DFT results

Crystal; Case; Method; Remark; Spin-up minus spin-down electron count in the atom's Voronoi cell [electrons]; s-orbital spin population in the atom's PAW sphere [electrons]; Spin-up minus spin-down p occupation in the atom's PAW sphere [electrons]; Atomic d spin population ρ_d (PAW sphere) [electrons]
baddeleyite-type hafnium(IV) oxide; interstitial Ag atom (Ag_i), charge 0, spin 1/2, about C1 symmetry, nucleus: Hf with 7 O at 2.06 to 2.27 Å and 1 Ag at 2.75 Å, 2.75 Å from the atom with the most spin; HSE06; this charge is never the stable one; 0.129; 0.001; 0.002; 0.109